MoGe₂O₆ (C2/c), (001) surface, t_film = 5.3 Å
functional: HSE06 hybrid DFT
net spin moment: 0.0 μB/atom

FeCoNi2 (P-3m1), (11-20) surface, 6.2 Å film
functional: DFT (PBEsol)
net spin moment: 1.5 μB/atom

SnPt₂U₂ (P4/mbm)
functional: HSE06 hybrid DFT
net spin moment: 0.9 μB/atom

Au₃V (P6₃/mmc), (0001) surface, t_film = 6.9 Å
functional: DFT (PBEsol)
remark: not the ground state
net spin moment: 0.8 μB/atom

Sn₂AuCo₃, (101̄0)-oriented film, thickness t ≈ 11 Å (ordered-cell indices)
functional: r2SCAN meta-GGA
net spin moment: 0.7 μB/atom

V₂NbS₆ (Cm)
functional: HSE06+D3(BJ)
net spin moment: 0.3 μB/atom

VCa₂O₄, (010)-oriented film, ca. 14 Å thick, in the ordered crystal's own setting, outermost Ca sites occupied by Mg
functional: HSE12s
net spin moment: 0.1 μB/atom

Nb2Co7 (C2/m), (001) surface, 5.8 Å film
functional: r2SCAN meta-GGA
net spin moment: 1.1 μB/atom

Ni₈Ti (I4/mmm)
functional: SOGGA
net spin moment: 0.2 μB/atom

PdCrO4 (Cmmm), (100) surface, 9.4 Å film
functional: TM
net spin moment: 0.2 μB/atom

V2Fe3Si (P63/mmc)
functional: r²SCAN+rVV10
net spin moment: 1.0 μB/atom

AlInPt₄Y₂, (101̄0)-oriented film, t ≈ 8 Å, outermost Pt atoms replaced with Co
functional: HSE06 hybrid DFT
net spin moment: 0.5 μB/atom

SnFe₂Sr₂BaO₉ (P3̄m1)
functional: rMS-RPBEl
net spin moment: 0.5 μB/atom

MoTi₃ (Fm3̄m)
functional: DFT (PBEsol)
net spin moment: 0.5 μB/atom

ReNaF₆ (Fm3̄m), (001) surface, t_film = 8.4 Å
functional: r2SCAN meta-GGA
net spin moment: 0.2 μB/atom

CoFe₃Ta₂ (P6₃/mmc), (101̄0) surface, t_film = 12.2 Å
functional: r2SCAN meta-GGA
net spin moment: 1.4 μB/atom

NiCrLa₂O₆ (R3̄)
functional: DFT (PBEsol)
net spin moment: 0.4 μB/atom

KRbReBr6 (F-43m)
functional: mTASK
remark: not the ground state
net spin moment: 0.3 μB/atom

GaPtU (P6̄2m)
functional: HISS
net spin moment: 0.7 μB/atom
observed: saturation moment per atom 0.4 μB (Fe2P type, polycrystal, 4.2 K, spontaneous moment)

UNCl (P4/nmm), (100) surface, t_film = 7.6 Å
functional: r2SCAN meta-GGA
net spin moment: 0.7 μB/atom

Ta₂MnS₆ (C2/m)
functional: HSEsol
net spin moment: 0.1 μB/atom

CaFeGe2O6 (C2/c)
functional: r2SCAN meta-GGA
net spin moment: 0.4 μB/atom

Ga₅Co₆Ge (Cmmm)
functional: DFT (PBEsol)
net spin moment: 0.2 μB/atom

CrTa₄ (I4/m), (100) surface, t_film = 3.6 Å
functional: DFT (PBEsol)
net spin moment: 0.7 μB/atom

Ti₂V₂O₇ (P1̄), (010) surface, t_film = 10.0 Å
functional: r2SCAN meta-GGA
net spin moment: 0.4 μB/atom

Ni₄Pt₃PdCo (Fmm2)
functional: r2SCAN meta-GGA
net spin moment: 0.8 μB/atom

MoZrTi₂Se₃S₅ (Cm)
functional: r²SCAN+rVV10
net spin moment: 0.2 μB/atom

Pd₅MnMg₄ (P4/mmm), (110) surface, t_film = 4.3 Å
functional: r2SCAN meta-GGA
remark: not the ground state
net spin moment: 0.5 μB/atom

USbBi (P4/nmm)
functional: PBEsol+SOC
net spin moment: 0.5 μB/atom

MnSc₃S₄ (Pm3̄m)
functional: DFT (PBEsol)
net spin moment: 0.5 μB/atom

GaNiCoTi (F4̄3m)
functional: r2SCAN meta-GGA
net spin moment: 0.5 μB/atom

LiMnZrS4 (Imma)
functional: HSE06 hybrid DFT
net spin moment: 0.6 μB/atom